| crystal | symmetry | theory | spin-wave exchange stiffness D [meV Å²] | exchange stiffness constant [pJ/m] |
|---|---|---|---|---|
| BiAg₄F₁₀ | I4/m | DFT (r2SCAN) | 251 | 1.5 |
| CoCaSi₂ | R3̄m | DFT (r2SCAN) | 1340 | 6.7 |
| BaFeP₂O₈ | C2/m | DFT (r2SCAN) | 70 | 0.70 |
| Ag₂LaF₆ | C2/m | DFT (r2SCAN) | 226 | 0.68 |
| NiPrO₃ perovskite | Pnma | DFT (r2SCAN) | 463 | 3.3 |